Computed values

We ran r²SCAN on an O atom (bonded to 1 In and 2 Ga; 3.30 Å from the defect) at an O vacancy (charge 0; the missing O was bonded to 1 In and 2 Ga; nearest metals Ga at 1.6 Å, Ga at 1.6 Å, In at 2.9 Å, Ga at 3.1 Å and Zn at 3.1 Å) in amorphous In-Ga-Zn oxide (In:Ga:Zn = 1:2:1) (remark: such values missed their lab check; a learned potential made the glass) and found that its electric quadrupole coupling constant C_Q of the O-17 nucleus is 6.02 MHz and its quadrupole asymmetry parameter η is 0.25.
When an O atom (bonded to 1 In and 3 Zn; 3.96 Å from the defect) at interstitial H (charge -1; as a hydroxyl; nearest metals Zn at 2.3 Å, Zn at 2.4 Å, In at 2.8 Å, Zn at 3.0 Å and In at 3.0 Å) in amorphous In-Zn oxide (In:Zn = 1:2) is calculated with r²SCAN (remark: such values missed their lab check; a learned potential made the glass; it may ionize in a larger cell; metals trap two of the electrons, and in HSE06 such forms are almost never as stable as charge +1), the electric quadrupole coupling constant C_Q of the O-17 nucleus is -1.33 MHz and the quadrupole asymmetry parameter η is 0.47.
We ran ωB97M-V/SMD//B3LYP-D4 on the second intermediate in the aqueous oxidation of the Si-Si bond of SiH(OH)2-SiH3 (a cluster model of silicon) by peracetic acid with HF (3 further explicit waters, etchant at 1 mol/L, its parts already together, multistep oxidation; at this point: adduct) and found that its Si–Si(leaving group) Wiberg bond index is 0.90, its IAO partial charge of the central Si is 1.21 e and its leaving Si atom charge (IAO) is 0.32 e.
When an O atom (neighbours Ga at 1.80 Å (which has 4 O), Zn at 1.89 Å (4 O), Zn at 1.95 Å (4 O)) in amorphous mixed oxide of indium, gallium and zinc in the atomic proportions 1:3:6 (pristine structure from quench run 8, 1 eV line broadening, absolute energy scale set by the measured peak of ZnO) is calculated with LAK with a full core hole on r²SCAN geometries (remark: such values missed their lab check; a learned potential made the glass), the photon energy at which the O K-edge absorption cross section first reaches 0.25 Mb is 532.23 eV, the E$_{centroid}$ (O K-edge XAS, 528–548 eV) is 538.85 eV, the energy position of peak 1 of 5 in the O K-edge X-ray absorption near-edge structure is 534.9 eV, the photon energy of O K-edge absorption peak 2 of 5 is 537.7 eV, the energy of the 3rd of 5 peaks in the O K-edge XAS spectrum is 541.1 eV and the energy position of peak 4 of 5 in the O K-edge X-ray absorption near-edge structure is 543.5 eV.
When the reaction Ti* + SnCl4(g) → [1 Sn in Ti's place]* + TiCl4(g) at a top Ti atom (originally bonded to 5 O) on clean rutile TiO$_2$(110) surface (lateral cell area of 1.15 nm²) is calculated with r²SCAN+rVV10 (remark: not checked against measurements; sensitive to the slab's thickness), the reaction energy of the conversion is 1.16 eV.
We ran PBEsol on HSE06 geometries on a chromium dopant on a silicon site in sinoite (Si$_2$N$_2$O) (charge -2, spin 2, about C1 symmetry, nucleus: Si with 1 O at 1.63 Å and 3 N at 1.64 to 1.74 Å, 3.04 Å from the atom with the most spin) (remark: the isotropic part lacks core polarization) and found that its ²⁹Si isotropic hyperfine coupling constant is -11.0 MHz and its anisotropic ²⁹Si hyperfine constant b (A∥ = a + 2b) is -0.59 MHz.
We ran r²SCAN+rVV10 on the reaction La-O + H2 → La-H + H-O of one molecule with one La-O bond in LaAlO$_3$ in the amorphous state (single typical site, bond length 2.5 Å, first shell of target La: 8 O, of leaving O: 1 Al and 3 La, angles to the bond at O: 92°, 98°, 104°) (remark: barely checked against measurements; a learned potential made the glass; other bonds change too; probably about 0.2 eV too low, to judge by coupled cluster on molecules; the search is unsure in glasses with a metal; includes the molecule's move from another atom, where it may react more easily; leaves out any barrier to the bond's final parting) and found that its reaction barrier measured from the molecule's most stable state beside the bond is 0.79 eV.
We ran HSE on Na on Zn's site next to a vacancy of O in wurtzite ZnO (space group P63mc) (charge 0, spin 1/2, about Cs symmetry, nucleus: Zn with 3 O at 1.93 to 1.94 Å, with the most spin, mean of 2 alike) (remark: this charge is never the stable one; the isotropic part lacks core polarization) and found that its ⁶⁷Zn principal hyperfine coupling constant (smallest in magnitude) is 101 MHz, its ⁶⁷Zn HFC tensor eigenvalue of intermediate magnitude is 101 MHz and its largest-magnitude principal value of the ⁶⁷Zn hyperfine tensor is 122 MHz.
When an N atom (bonded to 2 C and Hf) of intact adsorbed Hf(NEt2)4 on clean Mo(110) (surface coverage 0.65 nm⁻²) is calculated with r²SCAN on r²SCAN+rVV10 geometries (remark: the hole is probably overscreened in this small cell; a charge-transfer final state, so the main line may lie higher), the Bader atomic charge q(N) in the core-hole final state, hole charge counted is -1.19 e and the Bader electron gain ΔN of the adsorbate in response to core ionization (overestimates the transferred charge) is 0.69.
We ran dielectric-dependent r²SCAN hybrid on r²SCAN geometries on interstitial Mg at the threading edge (a-type) dislocation in GaN (space group P63mc) (Burgers vector 1/3⟨11-20⟩, line along [0001], glide plane (1-100), core structure: 8 ring, one defect per 10.4 Å of line) (remark: the same calculation in r2SCAN missed its lab check in Si; the clean core has a lower form, which was corrected for; the core shifts or is rebuilt, so it depends on the defects' spacing) and found that its segregation energy from the bulk (charge state +2) to the dislocation core (charge state +1), Fermi level at mid-gap, sign chosen so that positive means attraction is 3.99 eV.
We ran transition-state theory on PBEsol on one adsorbed manganese atom at a step with a triangular microfacet (B type) on the (0001) surface of hafnium (remark: the same calculation in r2SCAN+rVV10 missed its lab check on barriers; functionals disagree on its spin; only a scale, as the barrier is under 3 kT) and found that its adatom jump rate per path on the terrace at 25 °C is 1.6e+11 s⁻¹, its adatom jump rate per path on the terrace at 100 °C is 2.6e+11 s⁻¹, its adatom jump rate per path on the terrace at 250 °C is 4.4e+11 s⁻¹ and its adatom jump rate per path on the terrace at 400 °C is 6e+11 s⁻¹.
When the reaction Sn-O + H2 → Sn-H + H-O of one molecule with one Sn-O bond in ZnSnO$_3$ in the amorphous state (local environment of one typical 2.09 Å bond: 6 O around the attacked Sn, 2 Sn and 1 Zn around the leaving O, whose remaining bonds make 98° and 108° with that bond) is calculated with r²SCAN on r²SCAN+rVV10 geometries (remark: barely checked against measurements; a learned potential made the glass; other bonds change too; probably about 0.2 eV too low, to judge by coupled cluster on molecules; the search is unsure in glasses with a metal; reducing the cations instead may be far more favourable), the energy of the transition state with respect to the separated reactants (free molecule and glass) is 2.27 eV and the reaction barrier measured from the molecule's most stable state beside the bond is 1.35 eV.
When polar orthorhombic (Pca21) Hf0.5Zr0.5O2 with Sr on 6.25% of the cation sites and Nb on 12.5% of the cation sites (stress-free, one quasi-random Hf13Zr13Nb4Sr2O64 cell) is calculated with HSE06 on r²SCAN+rVV10 geometries (remark: not checked against measurements), the computed band gap (counting any defect levels) is 4.5 eV.
When the reaction Ru(acac)3(g) + 11/6 Al(CH3)3(g) → Ru(s) + 11/6 Al(acac)(CH3)2(g) + 2/3 CH3CHO(g) + 11/4 C2H4(g) + 5/6 CO2(g) (acac: acetylacetonate) is calculated with optB88-vdW//rev-vdW-DF2 (remark: this method missed its lab check, putting depositions too far uphill), the reaction energy without zero-point or thermal corrections is -2.27 eV, the ΔG at 200 °C with each gas at 1 bar is -4.67 eV, the ΔG at 300 °C with each gas at 1 bar is -5.14 eV and the ΔG at 400 °C with each gas at 1 bar is -5.59 eV.
When a cadmium dopant on a silicon site in zincblende Ge$_{0.5}$Si$_{0.5}$ (ordered model, q = -2, without phonon-carrier scattering) is calculated with PBEsol (partly with r²SCAN force constants) + T-matrix and Boltzmann transport (remark: the same calculation in r2SCAN missed its lab check on dopants that give free carriers; the real, disordered material conducts heat much less well), the number density of defects degrading the 300 K lattice thermal conductivity by 10% is 9.5e+17 cm^-3 and the number density of defects degrading the 300 K lattice thermal conductivity by 50% is 3.4e+19 cm^-3.
When a Ga atom (bonded to 3 N at 1.94 Å; 2.0 Å from the defect's centre; 6.1 Å into the Al0.25Ga0.75N from the interface at the N face (000-1) of GaN) at an N vacancy (charge +1; 6.1 Å into the Al0.25Ga0.75N from the interface at the Ga face (0001) of GaN) in a stack of pseudomorphic Al0.25Ga0.75N on GaN(0001) is calculated with HSE06 ΔSCF (remark: atoms' shifts narrowly missed their lab check; one small model of the interface; the alloy is an ordered stand-in; includes this model's interface dipole), the Ga 2p XPS peak shift towards higher binding energy from the mean peak position inside defect-free GaN is 0.67 eV.
When SiH3(NMe2) adsorbed on bare TaC(100) (coverage 0.78 per nm², intact) is calculated with r²SCAN+rVV10, the surface deformation energy is 0.52 eV, the adsorbate contribution to the deformation energy is 2.58 eV, the interaction energy between the deformed adsorbate and the deformed surface is -5.31 eV and the E$_{ads}$,nl (nonlocal dispersion part of the adsorption energy) is -0.56 eV.
We ran binary-encounter-Bethe (BEB) theory on G0W0 levels//ωB97X-D3(BJ) on gaseous Ti(SMe)4 (name: tetrakis(methanethiolato)titanium) (remark: not checked against measurements) and found that its total electron impact ionisation cross-section at 10 eV is 0.686 Å², its total electron impact ionisation cross-section at 12 eV is 3.28 Å², its total electron impact ionisation cross-section at 15 eV is 7.65 Å², its total electron impact ionisation cross-section at 20 eV is 15.5 Å², its total electron impact ionisation cross-section at 30 eV is 25.7 Å² and its total electron impact ionisation cross-section at 50 eV is 32.8 Å².
We ran r²SCAN on He trapped at a vacancy of Rh in RhAl (space group Pm-3m) (He next to 8 Al and 6 Rh) and found that its minimum He-Al distance is 2.52 angstrom, its minimum He-Rh distance is 3.02 angstrom and its off-center displacement of He from the vacancy at the nearest ideal Rh site is 0.00 angstrom.
When gaseous SeBr (name: selenium monobromide) is calculated with binary-encounter-Bethe (BEB) theory on G0W0 levels//ωB97X-D3(BJ) (remark: not checked against measurements), the total electron impact ionisation cross-section at 70 eV is 8.69 Å², the total electron impact ionisation cross-section at 100 eV is 8.00 Å², the total electron impact ionisation cross-section at 200 eV is 5.85 Å², the total electron impact ionisation cross-section at 500 eV is 3.22 Å² and the total electron impact ionisation cross-section at 1000 eV is 1.90 Å².
We ran transition-state theory on r²SCAN+rVV10 on the reaction SiH3* + H* → SiH4(g) (recombinative desorption) at two neighbouring top atoms (In-SiH3 and In-H) on otherwise H-covered InN(0001) (H on three top atoms in four, 1.30 nm² cell) (remark: this method missed its lab check on barriers; its electronic state is in doubt) and found that its log10 of the rate constant in s⁻¹ at 400 °C is 4.2, its log10 of the rate constant in s⁻¹ at 550 °C is 5.7 and its log10 of the rate constant in s⁻¹ at 700 °C is 6.7.
When an O atom (neighbours Ga at 1.84 Å (which has 4 O), Ga at 1.88 Å (5 O), Ga at 2.07 Å (5 O)) in a-InGaO (In:Ga = 1:5) (pristine structure from quench run 1, 1 eV line broadening, absolute energy scale set by the measured peak of ZnO) is calculated with LAK with a full core hole on r²SCAN geometries (remark: such values missed their lab check; a learned potential made the glass), the photon energy at which the O K-edge absorption cross section first reaches 0.25 Mb is 532.58 eV, the E$_{centroid}$ (O K-edge XAS, 528–548 eV) is 538.91 eV, the energy position of peak 1 of 5 in the O K-edge X-ray absorption near-edge structure is 534.2 eV, the photon energy of O K-edge absorption peak 2 of 5 is 536.2 eV, the energy of the 3rd of 5 peaks in the O K-edge XAS spectrum is 539.9 eV and the energy position of peak 4 of 5 in the O K-edge X-ray absorption near-edge structure is 542.4 eV.
We ran r²SCAN-D4//ωB97X-D3(BJ) on the gas-phase dissociative ionization e⁻ + Zr(NMe2)3(SMe) → Zr(NMe2)2(SMe)⁺ + NMe2 + 2 e⁻ (remark: not checked against measurements) and found that its thermochemical reaction threshold ΔE(0 K) is 9.10 eV.
We ran ωB97X-D3(BJ) on the gas-phase ligand exchange Hf(CH3)2Cl2 + Al(CH3)3 → Hf(CH3)3Cl + Al(CH3)2Cl and found that its r(Hf–C) for the bond formed in the first product is 2.20 angstrom, its MBO of the newly formed Hf–C bond in product 1 is 1.03, its first product's Hirshfeld charge on hafnium is 0.76 e, its distance between the newly bonded Al and Cl atoms in the second product is 2.11 angstrom, its Mayer bond order of the new Al-Cl bond in the second product is 1.14 and its Al Hirshfeld charge (product 2) is 0.58 e.